{"formula": "cerium silver chloride CeAgCl6", "sg": "C2/m", "xc": "r2SCAN+rVV10", "mean Bader basin volume (Ag) [Å³]": 17.6, "mean Bader basin volume (Ce) [Å³]": 17.7, "mean Bader basin volume (Cl) [Å³]": 31.6}
{"formula": "calcium yttrium selenide Ca3Y5Se8", "sg": "R-3m", "xc": "DFT (r2SCAN)", "mean Bader basin volume (Ca) [Å³]": 13.5, "mean Bader basin volume (Y) [Å³]": 16.4, "mean Bader basin volume (Se) [Å³]": 33.7}